Computed values

formula  case  theory  remark  log10 of the probability of reaction per impinging gas molecule at 300 °C, provided the layer does not block it
elementary step Mo(PF3)6* → Mo(PF3)5* + PF3* on Mo(110) at an N precoverage of 4.6 nm⁻²  lateral cell area: 1.75 nm²  harmonic transition-state theory on RPBE//rev-vdW-DF2  the layer rearranges into a higher form than its reference, and a lower one may exist; the search may have missed a lower arrangement of the layer; only an estimate, as no saddle converged  -33.3